DFT results

HSE gives YSc2InN (P4/mmm) a calculated band gap of 0.00 eV.
PBEsol+DMFT gives Cr3FeCo4 (I4/mmm) (+3% biaxial strain in (001), no Poisson relaxation) a calculated band gap of 0.00 eV.
WC predicts that Pd3S (Cmcm) (+2% biaxial strain in the (010) plane) has a calculated band gap of 0.00 eV.
GGA-PBEsol gives Rb2MgBr2Cl2 (I4/mmm) (on the lattice of Cs2MgBr2Cl2) a calculated band gap of 4.06 eV.
PBEsol+SOC predicts that MnSb4 (Fmmm) has a calculated band gap of 0.00 eV.
PBEsol+DMFT predicts that Ba2FePbO6 (Fm-3m) (at a pressure of 9 GPa) (remark: not the ground state) has a calculated band gap of 0.00 eV.
r²SCAN predicts that Ag3InP2O8 (C2/m) (-1.5% biaxial strain in the (001) plane) has a calculated band gap of 1.84 eV.
HSE12 gives NaBa2Sr2B3N6 (Fmmm) (in the unit cell of NaSr2Pb2B3N6) a calculated band gap of 3.59 eV.
PBEsol0 predicts that PbMn2F6 (P-31m) (spins alternating (11-20) planes) has a calculated band gap of 5.33 eV.
HSE predicts that HfNiSi3 (P2/m) (+1.6% biaxial strain in the (100) plane, other dimensions held) has a calculated band gap of 0.00 eV.
HSE predicts that BST50 (R3m) has a calculated band gap of 3.62 eV. Experimentally, Ba0.5Sr0.5TiO3 (alloy, Pm-3m) has an optical gap of 3.96 eV (film).
HSE gives LaGaN2 (P3121) (-3.6% uniaxial strain along [0001], other dimensions held) a calculated band gap of 4.06 eV.